Simulation summary

ordered CdS0.6Se0.4 (R3m, no. 160), point defect Cl(S) (site 1 of 3), 16.7% Cl by DFT-LDA (remark: doubtful) => net spin moment of the cell 0.098 μB, largest spin moment on one atom 0.042 μB
Mn3 N1 Sn1 (R-3m, no. 166), point defect P(N), 1 in 6 by HSE => net spin moment of the cell 0.000 μB, largest spin moment on one atom 3.360 μB